First-principles data

α-cristobalite SiO2(101) slab bearing 4.9 single silanols (≡Si-OH) per square nanometer of surface, band of the O-H stretch of weakly hydrogen-bonded OH bonded to Si (the lower in wavenumber of 2 such; one mode per cell) at the reacting site before the step O-MoCl4* + H2O → O-MoCl3(OH)* + HCl (earlier: MoCl5 binds at O-H and loses Cl as HCl), A_cell = 1.6 nm²; GGA-PBEsol (remark: not checked against measurements); IR intensity per cell with the field normal to the surface: 170 km/mol
InGaZnO4 (amorphous, low density, 5.53 g/cm³), Zn atom (bonded to 5 O; to 4 O without the defect; 2.90 Å from the defect) at interstitial H (charge +1; as a hydroxyl; nearest metals Zn at 2.3 Å, Ga at 2.4 Å, Zn at 2.8 Å, Zn at 2.9 Å and Zn at 3.1 Å); r2SCAN meta-GGA (remark: not checked against measurements; a learned potential made the glass; without the cell's charged background, about 0.2 eV higher per unit of positive charge; with the core hole its sign may differ); Zn 1s XPS binding energy shift (initial-state approximation) referenced to the mean of all Zn sites in the defect-free film: 0.04 eV; Zn 1s binding energy shift without final-state effects, relative to the same atom in the absence of the defect: 0.19 eV